Computed values

## alpha-germanium telluride, interstitial Na
HSE06 results
remark: a lower state may be missing; the carriers may be the host's own; a further charge may be stable; this method missed its lab check
stable dopant charge state q (the only one): 1 e

## zinc-blende InP (F-43m), B on In's site
HSE06 results
stable dopant charge state q (the only one): 0.00 e

## c-silicon, interstitial Ar
HSE06 results
remark: a lower state may be missing; this method missed its lab check
stable dopant charge state q (the only one): 0.00 e

## ordered In0.75Al0.25As (P-43m, no. 215), B on the In site, ordered alloy
DD-RSH-CAM results
stable dopant charge state q (the only one): 0.00 e

## silicon carbodiimide nitride (Aea2, no. 41), F on the N site, site 8b, first coordination shell 1 × C, average site–C distance 1.21 Å
HSE06 results
remark: a further charge may be stable
stable dopant charge state q (the only one): 0.00 e

## w-indium nitride, Fe on the In site
DD-RSH-CAM results
remark: this method missed its lab check
stable dopant charge state q (the only one): 0.00 e

## tetragonal perovskite barium titanate, In on the Ti site
r2SCAN with HSE06 band edges results
remark: the perfect host is probably unstable at 0 K; a further charge may be stable; this method missed its lab check
stable dopant charge state q (the only one): -1 e

## Cu2O (Pn-3m), K on Cu's site
r2SCAN with HSE06 band edges results
stable dopant charge state q (the only one): 0.00 e

## tetragonal germanium dioxide, Hf on the Ge site
HSE06 results
stable dopant charge state q (the only one): 0.00 e

## PZT 50/50 (R3m, no. 160), Hf on the Ti site
HSE06 results
stable dopant charge state q (the only one): 0.00 e

## alpha-SnO (P4/nmm), Ru on Sn's site
r2SCAN+rVV10 with HSE06 band edges results
remark: a further charge may be stable; this method missed its lab check
stable dopant charge state q (the only one): 0.00 e

## CuAu-ordered GaAlAs2 (P-4m2), interstitial Na, an ordered alloy
r2SCAN with HSE06 band edges results
remark: a lower state may be missing; the carriers may be the host's own; a further charge may be stable
stable dopant charge state q (the only one): 1 e